First-principles data

LDA predicts that ZrNiSi (P63mc) has a calculated energy band gap of 0.00 eV.

PBEsol predicts that a (0 1 0) slab of Cr1 Cu2 Na2 Te4 (C2/m) (7.9 Å film) has an E_surf of 0.48 J/m2.

HSE06 gives Co5 Mn6 Pt1 (Immm) a calculated energy band gap of 0.00 eV.

rVV10 predicts that a neutral S vacancy (site 3 of 4) in TaNb2MoS8 (Pmm2) (24-atom cell) (remark: doubtful: the average over energy may be far from the value at the Fermi level itself, and can even change the other way) has a D(E) averaged from about 0.4 eV below to about 0.4 eV above E_F of 0.563 states/eV per atom.

PBEsol gives Mg1 S1 Se2 Te1 Zn3 (Cm) a conduction-band effective mass of 0.13 m0.

MACE-MPA-0 (machine-learned potential) predicts that Fe1 Hf2 In1 (P4/mmm) has an E_f of -0.21 eV per atom.

WC predicts that a (1 0 0) slab of Al4 In1 Sb5 (I-4m2) (8.8 Å film) has an E_vac − E_VBM of 4.67 eV.

PBEsol gives Hg3 S1 Te2 (C2) an E_f of -0.12 eV per atom.